K3F2Br (space group Immm) by SG4 → shear modulus (Hill average) 10.10 GPa, Young's modulus (Hill average) 25.91 GPa, Poisson's ratio (Hill average) 0.282, longitudinal speed of sound in a polycrystal 3.620 km/s, transverse speed of sound in a polycrystal 1.995 km/s
cubic TaC, under uniaxial strain of +4.5% in the [110] direction by PBEsol → electron-phonon coupling constant λ 0.869, electrons' mean free path at 300 K 4.122 nm; vs measured: unstrained TaC (Fm-3m): electron–phonon coupling constant 0.62
SiGe (space group P3m1), +4.5% equibiaxial strain in (0001), other strain components zero by PET-MAD-S 1.6 (machine-learned potential) → lowest optical phonon at the zone centre (negative if imaginary) 57.65 cm⁻¹
MnPt5 (space group Cmmm) by HSE06 → density of states within about 0.2 eV of the Fermi level 0.453 states/eV per atom, spin polarisation near the Fermi level 10.85 %, largest spin moment on one atom 4.353 μB
MoGe (space group Pm-3m), keeping the MoSi lattice by HSE06 (remark: doubtful) → mean Fermi velocity 5.357 10⁵ m/s
In3Ga2B2P7 (space group R3m) by GFN1-xTB (tight binding) → lowest optical phonon at the zone centre (negative if imaginary) 26.23 cm⁻¹
Hf2Nb5VS12 (space group P1) by r2SCAN → electron effective mass 0.64 electron masses
SrPtO3 (space group Cmcm) by B3LYP → calculated band gap 3.05 eV
SrAg5 (space group F-43m), keeping the LaAg5 lattice by HSE06 → density of states within about 0.2 eV of the Fermi level 0.408 states/eV per atom
Sc2SbBi (space group P63/mmc), +0.5% biaxial strain in the (0001) plane by BEEF-vdW → volume 27.2 Å³ per atom
AlO (space group Imm2) by vdW-DF2 → volume 15.3 Å³ per atom
Ba6SnGeO2 (space group Fm-3m) by WC (remark: doubtful: it includes the strain energy of another functional's geometry) → energy of mixing from Ba3SnO and Ba3GeO in the Pm-3m structure 2.408 meV/atom